crystal & system & theory & remark & result \\
\hline
adsorbate-free Ru(0001) & N atom (bonded to H, C and N, and to Ru of the surface) of intact adsorbed 1,2,4-triazole, surface concentration Γ = 0.99 nm⁻² & r2SCAN ΔSCF on r2SCAN+rVV10 geometries & not checked against measurements & core-level N 1s binding-energy shift (relative to N bonded to H, C and N in gaseous triazole, after adding the adsorbate-free surface's work function) -1.99 eV; initial-state part of the N 1s shift (relative to N bonded to H, C and N in gaseous triazole, after adding the adsorbate-free surface's work function) 1.30 eV; final-state (screening) part of the N 1s shift (relative to N bonded to H, C and N in gaseous triazole, after adding the adsorbate-free surface's work function) -3.29 eV \\
bare α-Al2O3(0001) & N atom (in C4H12NSi; bonded to 2 C and Si, and to Al of the surface) of the adsorbed product of the step SiMe2(NMe2)2 → SiMe2(NMe2)* + NMe2*, coverage 0.73 per nm² & r2SCAN ΔSCF on r2SCAN+rVV10 geometries & not checked against measurements; the product may have lower forms & nitrogen 1s core-level shift (CLS) vs. the N atom with 2 C and one Si as nearest neighbours in the free SiMe2(NMe2)2 molecule 0.95 eV; initial-state N 1s binding-energy shift vs. N bound to 2 C and Si in gas-phase bis(dimethylamino)dimethylsilane 1.97 eV; N 1s ΔEB, final-state part (ref. N bonded to 2 C and 1 Si in SiMe2(NMe2)2 gas) -1.02 eV \\